Calculated properties

We ran GGA-PBEsol on Si5Ge3 (P-43m) and found that its unit-cell parameter a is 5.512 Å, its calculated density is 3.552 g/cm3 and its mean nearest-neighbor separation is 2.375 Å. We ran r²SCAN on MgCdW2O8 (P2) (+3.6% uniaxial strain along [001]) and found that its unit-cell parameter a is 4.803 Å, its cell parameter along the b axis is 5.742 Å, its unit-cell parameter c is 5.213 Å, its calculated density is 7.308 g/cm3, its mean nearest-neighbor separation is 1.905 Å and its avg. transverse strain ε<sub>T</sub> is -1.167 %.